Crystal, Case, Method, Remark, "Core-level O 1s binding energy (from the vacuum level of the adsorbate-free surface, calibrated to one measured line) [eV]", Core-level O 1s binding-energy shift (relative to the substrate's own line) [eV], Initial-state part of the O 1s shift (relative to the substrate's own line) [eV], Final-state (screening) part of the O 1s shift (relative to the substrate's own line) [eV]
dehydrated amorphous SiO2 surface exposing strained silicon atoms and bearing 1.4 free OH groups per square nanometer, "surface O atom (bonded to 2 Si, and to B of the adsorbate; 1.4 Å below the adsorbate-free surface's top heavy atom) beside intact adsorbed BF3, 0.69 nm⁻² coverage", r2SCAN ΔSCF on r2SCAN+rVV10 geometries, "its lab check passed, but had no case like this; one small patch, and a learned potential made the glass; the surface is metastable, as it has a lower form; at best metastable, as a reacted form is lower", 538.13, -0.04, 0.27, -0.31